Simulation summary

formula & system & method & remark & result \\
\hline
dissociation of adsorbed CH$_3$CH(CH$_3$)OH into adsorbed CH$_3$C(CH$_3$)OH and H on N(CH$_3$)$_2$-precovered Mo(110) (4.5 N(CH$_3$)$_2$ per nm²) & simulation cell of 1.12 nm² in the surface plane & RPBE//rev-vdW-DF2 & the layer rearranges into a higher form than its reference, and a lower one may exist & E$_{TS}$ relative to the gas-phase reactant 3.31 eV \\
the reaction RuCl2(CO)3* → RuCl(CO)3* + Cl* on Ru(0001) precovered with 23.6 B per nm² & 1.02 nm² cell & r2SCAN+rVV10//rev-vdW-DF2 & the same calculation in rev-vdW-DF2 missed its lab check on clean surfaces' barriers; the layer has a lower arrangement that the search missed; the saddle has no imaginary mode on a rigid slab; the search may have missed a lower arrangement of the layer; further bonds break past the saddle & E$_{TS}$ relative to the gas-phase reactant -2.41 eV; difference in gas-referenced transition-state energy between the covered and clean surfaces (covered − clean) 2.95 eV \\
dissociation of adsorbed (CH$_3$)$_3$CNH$_2$ into adsorbed CH$_3$C(CH$_2$)(CH$_3$)NH$_2$ and H on PF$_3$-precovered Ir(111) (2.9 PF$_3$ per nm²) & simulation cell of 1.03 nm² in the surface plane & rev-vdW-DF2 & this method missed its lab check on clean surfaces' barriers; any barrier to entering the layer is left out & E$_{TS}$ relative to the gas-phase reactant -0.85 eV \\
reaction AlH3(N(CH3)3)* → AlH2(N(CH3)3)* + H* on Rh(111) precovered with 1.9 acac per nm² & 1.57 nm² cell, acac: acetylacetonate & optB88-vdW//rev-vdW-DF2 & the same calculation in rev-vdW-DF2 missed its lab check on clean surfaces' barriers & E$_{TS}$ relative to the gas-phase reactant -3.52 eV \\
the reaction Cu(iPr-amd)* → Cu* + iPr-amd* on Al-terminated θ-CuAl2(001) precovered with 5.5 C2H5 per nm² & 1.83 nm² cell, iPr-amd: N,N'-diisopropylacetamidinate & RPBE//rev-vdW-DF2 & the surface itself rearranges; the layer rearranges into a higher form than its reference, and a lower one may exist & E$_{TS}$ relative to the gas-phase reactant 1.99 eV; difference in gas-referenced transition-state energy between the covered and clean surfaces (covered − clean) 4.09 eV \\
the reaction SiHCl3* → SiCl3* + H* on Ru/Si-terminated CsCl-type RuSi(110) precovered with 16.5 Ru per nm² & 0.97 nm² cell & optB88-vdW//rev-vdW-DF2 & the same calculation in rev-vdW-DF2 missed its lab check on clean surfaces' barriers; the program warned about an electronic state; the saddle is mainly another motion than the bond's breaking & E$_{TS}$ relative to the gas-phase reactant -0.62 eV \\
the reaction Si2H6* → SiH3SiH2* + H* on Si-terminated HfSi(210) (axes b < c < a) & - & RPBE//rev-vdW-DF2 & - & E$_{TS}$ relative to the gas-phase reactant -0.51 eV \\